Simulation summary

Q: What does r2SCAN+rVV10//rev-vdW-DF2 give for the reaction Ni(CH3C(O)CHC(CH2)O)* → Ni* + CH3C(O)CHC(CH2)O* on Ni/Si-terminated NiSi(111) (remark: this method puts whole depositions too far uphill)?
A: The reaction energy with each species adsorbed separately is -0.64 eV.

Task: estimate the r2SCAN+rVV10 result for polar orthorhombic ZrO2 (space group Pca2₁) ((111) film at -3% in-plane biaxial strain, single-domain switching, cross-plane oxygen motion through Pbcm) (remark: this method missed its lab check; real films switch at far lower fields).
Answer: ideal coercive field from the steepest point of the switching energy profile, forward 11.5 MV/cm and homogeneous-switching coercive field from the path's steepest slope, backward 11.5 MV/cm

Q: What does r2SCAN-D4//PBE0-D3(BJ) give for the gas-phase reaction Co(C2Me2)(CO)2(NO) → Co(C2Me2)(CO)(NO) + CO (C2Me2: 2-butyne) (remark: this method missed its lab check; the functionals disagree widely; the program warned about an electronic state)?
A: The bond dissociation enthalpy at 298 K is 101.3 kJ mol⁻¹.

Task: estimate the r2SCAN meta-GGA result for polar orthorhombic (Pca21) HfO2 with In on 12.5% of the cation sites and Nb on 12.5% of the cation sites (stress-free, one quasi-random Hf24In4Nb4O64 cell, uniform polarization reversal with the polar and spacer layers swapping roles) (remark: the same calculation in r2SCAN+rVV10 missed its lab check; real films switch at far lower fields).
Answer: ideal coercive field from the steepest point of the switching energy profile, forward 17.4 MV/cm and homogeneous-switching coercive field from the path's steepest slope, backward 17.2 MV/cm

Task: estimate the PBE0-D3(BJ)//ωB97X-D3(BJ) result for the gas-phase reaction HfCp2Cl2 + SiH3OH → Hf(OSiH3)CpCl2 + CpH (second reactant: a molecular model of a lone silanol, in its smallest model; surface modeled: silica) (remark: not checked against measurements).
Answer: ΔH of reaction at 298 K -12.1 kJ mol⁻¹

Q: What does HSE06 (partly with r2SCAN force constants) + T-matrix and Boltzmann transport give for As replacing O in MgO (magnesium oxide) (neutral charge state, 1 unpaired electron, defect concentration 1 × 10²⁰ cm⁻³, T = 300 K, RTA) (remark: the same calculation in r2SCAN missed its lab check; leaves out scattering by the defect's spin or reorientation)?
A: The ν at 50% cumulative κL is 5.9 THz and the MFP below which phonons contribute 50% of the lattice thermal conductivity is 24 nm.

Task: estimate the r2SCAN+rVV10 result for Sc-doped wurtzite AlN with Sc on 16.7% of cation sites, filling adjacent (0001) planes one after another (Al40Sc8N48 cell at its equilibrium lattice parameters) (remark: this method missed its lab check).
Answer: thickness coupling coefficient kt² 7.8 %

Q: What does ωB97M-V//ωB97X-D3(BJ) give for the reaction Si(SiH3)F2(g) → SiF2(g) + SiH3(g) (remark: not checked against measurements)?
A: The bond strength (BDE, 0 K) is 1.05 eV.

Task: estimate the HSE06-D3(BJ)//r2SCAN+rVV10 with a CCSD(T) cluster correction result for the etch step (*O)3Si(CH3) + H2O(g) → (*O)2Si(CH3)(OH) + *OH (H2O breaking the Si-O back bond) on amorphous SiO2 with 4.1 Si-CH3 per nm² (at the Si that starts bonded to O at 1.61, O at 1.64, O at 1.66 and C at 1.84 Å, whose 1.66 Å bond breaks, 1.45 nm² cell) (remark: not checked against measurements; one patch of a glass that a learned potential made; one site of one small amorphous model).
Answer: E_ads of the reactant (negative if bound) -0.38 eV

Task: estimate the r2SCAN meta-GGA result for Au replacing Cu in θ-copper dialuminide (#140) (remark: not checked against measurements).
Answer: V_rel 9.2 Å^3, strain derivative of the formation energy under tensile biaxial strain in the (001) plane -59 meV/% and formation energy change per unit tensile strain under [100] uniaxial stress -19 meV/%

Task: estimate the r2SCAN ΔSCF result for the complex formed by H in an interstitial position and a substitutional Pt dopant in Si (silicon) (charge +1, atom: Si with 1 H at 1.75 Å, 3 Si at 2.32 to 2.37 Å and 1 Pt at 2.42 Å, 1.8 Å from the defect) (remark: such values missed their lab check; one k-point can split like atoms by about 0.3 eV; the frozen core may make Si's shifts 10 to 20% too large).
Answer: initial-state Si 2p binding-energy shift with respect to the pristine crystal 0.75 eV

Q: What does rev-vdW-DF2//r2SCAN+rVV10 give for the reaction HfCp(NMe2)3 → Hf(C5H5)(NMe2)2* + NMe2* (HfCp(NMe2)3 = (cyclopentadienyl)tris(dimethylamido)hafnium) at a full inhibitor layer of ethanol (bound by EtOH → C2H5O* + ½ H2; 6.7 per nm²), less one molecule per cell, on bare W(110) (1.48 nm² cell) (remark: not checked against measurements; a higher saddle may lie on the way; an unconfirmed saddle; the reference layer relaxed to a lower form)?
A: The ETS relative to the separated reactants is 2.86 eV and the increase in TS energy caused by the inhibitor, relative to the uninhibited surface, each at its best site is 5.24 eV.

Task: estimate the B2GP-PLYP-D3(BJ)//ωB97X-D3(BJ) result for the gas-phase ion-pair formation e⁻ + AsO2H → As(O)H⁺ (rearranged) + O⁻ + e⁻ (remark: not checked against measurements).
Answer: thermochemical threshold at 0 K 10.40 eV

Task: estimate the HSE06 hybrid DFT result for an O vacancy in amorphous In-Ga-Zn oxide (In:Ga:Zn = 1:3:2) (168-atom sample no. 5) (remark: a learned potential made the glass; not checked against measurements; the RPA puts such levels lower in energy).
Answer: defect level +2/0 below EC (positive = below the CBM), with each charge state at its minimum-energy site 0.17 eV

Q: What does HSE06-D3(BJ)//r2SCAN+rVV10 give for the reaction SiH2Cl2 → SiH2Cl* + Cl* on clean Ge(100)-p(2×2) with buckled dimers (A = 1.28 nm² per cell) (remark: r2SCAN+rVV10 missed its lab check on barriers; a lower path may exist)?
A: The surface reaction barrier starting from the adsorbed state is 0.31 eV and the ETS relative to the separated reactants is -0.35 eV.

Task: estimate the optB88-vdW//rev-vdW-DF2 result for CH2C(C)C(CH2)CH2/Ru(10-15) (remark: the same calculation in rev-vdW-DF2 missed its lab check).
Answer: formation energy w.r.t. CH4(g) + H2(g) 4.25 eV

Q: What does r2SCAN meta-GGA give for LuAuIn (P-62m) (r2SCAN structure)?
A: The ρ₀λ product along a (constant mean free path approximation) is 64.0 ×10⁻¹⁶ Ω m², the product of bulk resistivity and electron mean free path for current along c, with constant mean free path is 10.7 ×10⁻¹⁶ Ω m² and the resistivity-mean free path product ρλ in the constant-λ approximation (from the orientationally averaged conductivity) is 24.0 ×10⁻¹⁶ Ω m².

Task: estimate the rev-vdW-DF2 result for Al(N(CH3)2)3Br on Al-terminated Al3Ta(110).
Answer: shortest adsorbate-surface Al-Al bond length 3.06 Å, nearest-neighbour N_ads–Al_surf distance 2.04 Å, Al–Br bond length in the adsorbate 2.39 Å, longest aluminum-nitrogen bond length in the adsorbate 2.06 Å and longest carbon-nitrogen bond length in the adsorbate 1.50 Å

Task: estimate the ωB97M-V//r2SCAN+rVV10 result for HBr on hydroxylated monoclinic HfO2(-111) with 2.3 terminal and 2.3 bridging OH per nm² (coverage 0.76 per nm², reacted: split into Br (on Hf) and H (on O), 1 Br-H bond opened) (remark: not checked against measurements; other products may be lower).
Answer: adsorption energy of the reacted state relative to the gas-phase molecule (negative if exothermic) -1.88 eV

Task: estimate the ωB97M-V/SMD//B3LYP-D4 result for the H3PO4-assisted aqueous reaction of H2O with the ring cluster Si(NH2)2NH(SiH2NH) (a model of silicon nitride) that breaks the Si–N bond of Si(NH2)2-NH (explicit solvation by 3 further H2O, 1 mol dm⁻³ etchant, by an associative mechanism) (remark: this method missed its lab check; probably overstates the barrier, as another protonated group would leave first; another path, with a much lower barrier, may be taken instead; ωB97M-V's Si-N barriers are far below those from measured etch rates).
Answer: gas-phase electronic contribution to the activation free energy at 25 °C 135.8 kJ mol⁻¹, implicit-solvent correction to the activation free energy at 25 °C -44.6 kJ mol⁻¹, ZPE contribution to ΔG‡ at 25 °C -5.2 kJ mol⁻¹, thermal enthalpy contribution to the Gibbs free energy of activation at 25 °C -0.2 kJ mol⁻¹ and entropic contribution (−TΔS‡) to the Gibbs free energy of activation at 25 °C -0.2 kJ mol⁻¹

Task: estimate the r2SCAN with semicore states result for an O atom (bonded to 1 In and 2 Ga at 1.82 to 2.14 Å) in amorphous In-Ga-Zn oxide (In:Ga:Zn = 2:3:1) (defect-free, quenched sample 2) (remark: such values missed their lab check; a learned potential made the glass).
Answer: ¹⁷O quadrupolar coupling constant C_Q 3.29 MHz

Q: What does r2SCAN meta-GGA give for an O atom (bonded to 2 In and 1 Ga; 2.89 Å from the defect) at an O vacancy (charge +2; the missing O was bonded to 3 In; nearest metals In at 2.2 Å, In at 2.9 Å, In at 3.0 Å, Zn at 3.1 Å and Ga at 3.6 Å) in amorphous oxide with a metal composition of In:Ga:Zn = 2:1:2 (remark: not checked against measurements; a learned potential made the glass; without the cell's charged background, about 0.2 eV higher per unit of positive charge; with the core hole its sign may differ)?
A: The initial-state O 1s core-level binding energy shift relative to the O average in the defect-free film is 0.41 eV and the O 1s binding energy shift without final-state effects, relative to the same atom in the absence of the defect is 0.22 eV.

Task: estimate the HISS result for amorphous indium gallium zinc oxide (In:Ga:Zn = 3:1:2 in atomic ratio) with interstitial hydrogen (electron chemical potential at the CBM, 28 sampled sites that can bind excess electrons) (remark: a learned potential made the glass).
Answer: proportion of sites with equilibrium charge state +1 100 %

Task: estimate the B2GP-PLYP-D3(BJ)//ωB97X-D3(BJ) result for gaseous CoCp(CO)(PH3) (name: carbonyl(cyclopentadienyl)(phosphine)cobalt) (remark: not checked against measurements; the double hybrid and the other functionals disagree).
Answer: first adiabatic ionization energy 7.34 eV and adiabatic EA -0.92 eV

Task: estimate the harmonic transition-state theory on RPBE//rev-vdW-DF2 result for the reaction CHCHCHC* + O* → CCHCHC* + OH* on Mo(110).
Answer: log10 of the forward rate constant in s⁻¹ at 200 °C, per site at unit coverages -0.3, log10 of the forward rate constant in s⁻¹ at 300 °C, per site at unit coverages 2.0, log10 of the forward rate constant in s⁻¹ at 400 °C, per site at unit coverages 3.7 and log10(k_rev/s⁻¹) at 300 °C, per site at unit coverages 8.9

Task: estimate the r2SCAN meta-GGA result for substitutional Al on the Cu sublattice paired with a single Cu vacancy in AlCu3 (#59) (with lattice parameters ordered a < b) (remark: this method missed its lab check on diffusion in compounds; a lower path may exist).
Answer: Em along c 0.94 eV, activation energy for diffusion along c (formation + migration), stoichiometric crystal at 300 °C 2.25 eV and Em (∥ c) from the lowest metastable minimum on the path 0.86 eV

Q: What does r2SCAN meta-GGA give for Ge-doped Si (Fd-3m, 3.12 at.% substitutional Ge, 1.5×10²¹ cm⁻³) (host at its undoped r2SCAN lattice constants, with an ordered array of neutral impurities) (remark: not checked against measurements)?
A: The computed strain-only band gap change ΔEg on doping is 0.006 eV.

Q: What does r2SCAN+rVV10 give for AlMe2Cl adsorbed on fluorinated rutile GeO2(110), with 5.6 terminal F and 5.6 bridging F per nm² (undissociated, 0.93 molecules/nm²) (remark: not checked against measurements; the gap nearly closes, so it's sensitive to the cell and method; depends on the slab's thickness; counts from the monomer, though the vapour can be largely dimers; at best metastable, as a reacted form is lower in r2SCAN+rVV10)?
A: The E_slab+ads − E_slab − E_ads,free is -0.84 eV.

Q: What does DFT (PBEsol) give for LaScO3 crystallized in a perovskite lattice ((110)-oriented film under 0% biaxial strain, space group P-1) (remark: not checked against measurements)?
A: The E(strained) − E(stress-free) is 4.0 meV per formula unit and the average in-plane normal stress (positive in tension) is -0.1 GPa.

Q: What does RPBE ΔSCF on r2SCAN+rVV10 geometries give for a surface Co atom (bonded to 9 Co, and to Mo of the adsorbate; 0.2 Å below the adsorbate-free surface's top heavy atom) beside the adsorbed product of the step MoOCl4 → MoOCl3* + Cl* on bare Co(0001) slab (adsorbate coverage of 1.19 per nm²) (remark: its lab check passed, but had no case like this; the product may have lower forms; about the mean of a spin-split line)?
A: The cobalt 2p3/2 core-electron binding energy shift (ΔCEBE) from the same level in the substrate is 0.14 eV.

Q: What does PBE0-D3(BJ)//ωB97X-D3(BJ) give for dissociative attachment of a free electron to an isolated SbO molecule producing Sb and O⁻ (remark: not checked against measurements)?
A: The thermochemical threshold at 0 K is 2.65 eV.

Q: What does scalar-relativistic CCSD(T) give for the isolated neutral P–Bi diatomic system (lowest state found, referenced to the free atoms) (remark: not checked against measurements; lacks spin-orbit coupling, which matters here)?
A: The interatomic potential energy U(r) at r = 1.6 Å is 10.90 eV, the interatomic potential energy U(r) at r = 1.8 Å is 2.042 eV, the interatomic potential energy U(r) at r = 2 Å is -1.721 eV and the interatomic potential energy U(r) at r = 2.2 Å is -2.937 eV.